PET-MAD-S 1.6 (machine-learned potential) gives SrLiN in #131 a ΔEf of -0.6 eV atom⁻¹. HSE06 hybrid DFT predicts that In₄RbI₅ in #87 (remark: doubtful: it includes the strain energy of another functional's geometry) has a ΔEf of -0.8 eV atom⁻¹. OFR2 predicts that WCu5Al4 in P4/mmm (remark: doubtful: it includes the strain energy of another functional's geometry) has a ΔEf of -0.1 eV atom⁻¹. rSCAN predicts that TiHf₂SiC₄ in #156 has a ΔEf of -0.3 eV atom⁻¹. PET-OMat-S (machine-learned potential) predicts that Zn₅S₃Te₂ in #44 has a ΔEf of -0.6 eV atom⁻¹. r2SCAN meta-GGA gives In₈Mg in #139 a ΔEf of 0.0 eV atom⁻¹. GGA-PBEsol gives HfCd₂O₄ in #12 a ΔEf of -2.0 eV atom⁻¹. r2SCAN meta-GGA gives InMo₄B₂P in #187 a ΔEf of -0.3 eV atom⁻¹. r2SCAN meta-GGA gives Li₂SiSe₃ in #44 a ΔEf of -1.0 eV atom⁻¹. WC gives SnAuLi in #194 a ΔEf of -0.4 eV atom⁻¹. MS-PBEl predicts that Al₆AgIrTi in #99 has a ΔEf of -0.2 eV atom⁻¹. HSE06 hybrid DFT predicts that ScNiMg in P-62m (remark: doubtful: it includes the strain energy of another functional's geometry) has a ΔEf of -0.3 eV atom⁻¹. GGA-PBEsol gives Ta4GeSi7 in P4mm a ΔEf of -0.5 eV atom⁻¹. TM gives Ba2MgH6 in P-3m1 a ΔEf of -0.6 eV atom⁻¹. MACE-MPA-0 (machine-learned potential) gives BaSrSe2O8 in P-3m1 a ΔEf of -1.8 eV atom⁻¹. HSE06 hybrid DFT predicts that Hg₂AgBS₄ in #31 has a ΔEf of -0.3 eV atom⁻¹. r2SCAN meta-GGA gives TaHfO₄ in #109 a ΔEf of -3.2 eV atom⁻¹. r2SCAN meta-GGA gives CuPdMgSi in #216 a ΔEf of -0.3 eV atom⁻¹. PET-OMat-S (machine-learned potential) predicts that AuIrLa in #187 has a ΔEf of -0.5 eV atom⁻¹. rVV10 gives Mo₂HfWS₈ in #187 a ΔEf of -1.0 eV atom⁻¹. GGA-PBEsol gives InCdRbBr₆ in #149 a ΔEf of -1.2 eV atom⁻¹. r2SCAN meta-GGA gives In₂CuSrGe in #107 a ΔEf of -0.4 eV atom⁻¹. r2SCAN meta-GGA predicts that YFe2S3 in P-3m1 (remark: not the ground state) has a ΔEf of -1.0 eV atom⁻¹. DFT-LDA predicts that Zn₆S₃Te₂Se in #5 (remark: doubtful: it includes the strain energy of another functional's geometry) has a ΔEf of -0.6 eV atom⁻¹. r²SCAN+SOC predicts that Y3AgAl3Si2 in P-62m has a ΔEf of -0.6 eV atom⁻¹. AM05 predicts that Zn₂CaBaGe₂ in #164 has a ΔEf of -0.5 eV atom⁻¹. r²SCAN-L predicts that MgNaCsO₂ in #15 has a ΔEf of -1.9 eV atom⁻¹. GGA-PBEsol predicts that FeMg₂H₆ in #225 has a ΔEf of -0.4 eV atom⁻¹. As measured, FeMg2H6 (Fm-3m) has a formation enthalpy of -247.2 kJ/mol, or -0.2847 eV/atom. GGA-PBEsol gives Zn₆Pd₄ScZr in #107 a ΔEf of -0.5 eV atom⁻¹. r2SCAN meta-GGA predicts that BaSWO₆ in #143 has a ΔEf of -2.2 eV atom⁻¹. r2SCAN meta-GGA gives BeZn4S4Te in R3m a ΔEf of -0.9 eV atom⁻¹. PET-MAD-S 1.6 (machine-learned potential) gives Mg₂Cd₂SSe₃ in #38 a ΔEf of -1.1 eV atom⁻¹.